Co2ZnAl3 [P4/mmm], (1 0 1)-oriented surface, film thickness 10.9 Å by GGA-PBEsol -> surface energy 2.06 J/m²
TiMnO4 [I-4m2], (1 0 0)-oriented surface, film thickness 7.4 Å by BLYP (remark: doubtful: it includes the strain energy of another functional's geometry) -> surface energy 0.45 J/m²
HfZr5In6 [Immm], (0 0 1)-oriented surface, film thickness 13.2 Å by HSE (remark: doubtful: it includes the strain energy of another functional's geometry) -> surface energy 1.35 J/m²
CdZn4Se4Te [R3m], (11-20)-oriented surface, film thickness 8.2 Å by r2SCAN+SOC (remark: doubtful: it includes the strain energy of another functional's geometry) -> surface energy 0.27 J/m²
Y8Zn2In [C2/m], (1 1 0)-oriented surface, film thickness 9.6 Å by r²SCAN -> surface energy 1.09 J/m²
InGa3Al2N6 [C2], (1 0 0)-oriented surface, film thickness 9.6 Å by GGA-PBEsol -> surface energy 2.07 J/m²
AgCu9 [P4/mmm], (1 1 0)-oriented surface, film thickness 5.5 Å by PET-OMAD-S (machine-learned potential) -> surface energy 1.72 J/m²
MnFe2PtNi2 [P4mm], (1 1 0)-oriented surface, film thickness 7.4 Å by HSE (remark: not the ground state; doubtful: it includes the strain energy of another functional's geometry) -> surface energy 1.82 J/m²
Co2Pt4CuAl [Cm], (010) surface, 5.4 Å film by PET-OMat-S (machine-learned potential) -> surface energy 1.77 J/m²
Ba5RhAu2 [Pbam], (100) surface, 9.0 Å film by r2SCAN+SOC (remark: doubtful: it includes the strain energy of another functional's geometry) -> surface energy 0.28 J/m²
CoTi2S4 [C2/m], (0 0 1)-oriented surface, film thickness 15.3 Å by r2SCAN+rVV10 -> surface energy 1.94 J/m²
Nb5W4Mo [P4/mmm], (110) surface, 9.1 Å film by PET-OMAD-S (machine-learned potential) -> surface energy 2.83 J/m²
Al4PAsSb2 [Cm], (0 1 0)-oriented surface, film thickness 6.2 Å by r²SCAN -> surface energy 0.77 J/m²
YPdAs [P63mc], (11-20) surface, 8.6 Å film by r²SCAN -> surface energy 1.25 J/m²
Fe9Ge [C2/m], (0 1 0)-oriented surface, film thickness 7.9 Å by HSE12s (remark: doubtful: it includes the strain energy of another functional's geometry) -> surface energy 1.53 J/m²
Hg2SeTe [Pmn21], (1 1 0)-oriented surface, film thickness 8.0 Å by r²SCAN -> surface energy 0.23 J/m²
CoNiSi2 [P21], (0 0 1)-oriented surface, film thickness 8.8 Å by vdW-DF2 (remark: doubtful: it includes the strain energy of another functional's geometry) -> surface energy 0.65 J/m²
TiNb7 [I4/mmm], (1 0 0)-oriented surface, film thickness 9.2 Å by GGA-PBEsol -> surface energy 2.24 J/m²
MgLaRu [P-62m], (10-10)-oriented surface, film thickness 18.8 Å by HSE (remark: doubtful: it includes the strain energy of another functional's geometry) -> surface energy 0.73 J/m²
Mg2ScZn [P4mm], (1 1 0)-oriented surface, film thickness 13.3 Å by MACE-MPA-0 (machine-learned potential) -> surface energy 0.90 J/m²
BaRuP [P4/nmm], (1 0 0)-oriented surface, film thickness 8.1 Å by vdW-DF2 -> surface energy 0.77 J/m²
CdZn4SSe4 [I-4m2], (1 0 0)-oriented surface, film thickness 4.0 Å by LDA (remark: doubtful: it includes the strain energy of another functional's geometry) -> surface energy 0.42 J/m²
NaNiO2 [Pmmn], (010) surface, 4.5 Å film by GGA-PBEsol -> surface energy 0.42 J/m²
Ni3Sn2Sb [Cmcm], (1 1 0)-oriented surface, film thickness 17.7 Å by r2SCAN+rVV10 -> surface energy 1.55 J/m²
Zr2Sn [P63/mmc], (10-10)-oriented surface, film thickness 8.7 Å by GGA-PBEsol -> surface energy 1.83 J/m²
YZrAs [P4/nmm], (100) surface, 4.1 Å film by GGA-PBEsol -> surface energy 1.50 J/m²
Zr2CoSi [Pmc21], (010) surface, 5.3 Å film by GGA-PBEsol -> surface energy 2.29 J/m²
LaZrCu [Cmcm], (0 0 1)-oriented surface, film thickness 12.3 Å by PET-MAD-S 1.6 (machine-learned potential) -> surface energy 1.25 J/m²
BaInSb [Pnma], (1 0 0)-oriented surface, film thickness 8.2 Å by GGA-PBEsol -> surface energy 0.69 J/m²
Na2HgF4 [C2/m], (0 0 1)-oriented surface, film thickness 15.3 Å by vdW-DF3-opt2 (remark: doubtful: it includes the strain energy of another functional's geometry) -> surface energy 0.33 J/m²
Fe3Co [P4/nmm], (1 0 0)-oriented surface, film thickness 5.6 Å by GGA-PBEsol -> surface energy 3.01 J/m²
BaEr2NiO5 [Immm], (1 0 0)-oriented surface, film thickness 3.7 Å by r2SCAN+SOC (remark: doubtful: it includes the strain energy of another functional's geometry) -> surface energy 1.13 J/m²